Computed values

DFT (PBE) run on blue gold (AuIn2), ε_biax = +1% in the (001) plane finished: near-Fermi-level density of states (DOS, window half-width ≈ 0.2 eV) = 0.353 states/eV per atom, avg. Fermi velocity v_F = 11.38 10⁵ m/s, strain energy E_s = 1.067 meV atom⁻¹, average of the two in-plane principal stresses (tension taken as positive) = 0.744 GPa
DFT (PBEsol) run on LaGa3 (Pm-3m) (remark: doubtful) finished: near-Fermi-level density of states (DOS, window half-width ≈ 0.2 eV) = 0.508 states/eV per atom
DFT (PBEsol) run on bismuth iron oxide (BiFeO3) (R3m), pressure: 8 GPa finished: magnetic moment = 0.5 μB/atom [measured: BiFeO3 (perovskite): saturation moment per atom 0.01 μB (in a saturating field, 5 K, weak ferromagnetism of canted antiferromagnet, epitaxial film, SQUID magnetometry)]
SevenNet-l3i5 (machine-learned potential) run on FePtNi6 (P4/mmm) finished: Hill shear modulus = 80.98 GPa, VRH Young's modulus = 216.7 GPa, elastic constant C11 = 289.3 GPa, elastic constant C12 = 191.9 GPa, elastic constant C13 = 187.8 GPa, elastic constant C33 = 293.6 GPa
SCAN run on Sr2Mn2O5 (Pbam), ε_biax = +1.5% in the (010) plane (remark: not the ground state; doubtful: the gap is so narrow that the bands may be crossed or inverted) finished: theoretical band-gap energy = 0.1 eV
DFT (PBE) run on NbSeSBr2, sheet finished: conduction band minimum below the vacuum level = 3.7 eV
BLYP run on cubic trisilicon tetranitride finished: hole effective mass (harmonic mean over directions) = 0.830 m₀
HSE06@PBE run on GaSe, sheet, +1% biaxial strain in its plane finished: theoretical band-gap energy = 2.8 eV
DFT (PBEsol) run on Ru4GeSi3 (R3), +1% biaxial strain in the (0001) plane finished: cell volume per atom = 13 A^3/atom
r2SCAN meta-GGA run on AgCu6In5 (P3m1), at 4 GPa finished: near-Fermi-level density of states (DOS, window half-width ≈ 0.4 eV) = 0.326 states/eV per atom
MACE-MPA-0 (machine-learned potential) run on GeV2C2Sn (P3m1) finished: elastic constant C44 = 31.77 GPa
AM05 run on B2 TiAl (Pm-3m) finished: cell volume per atom = 16 A^3/atom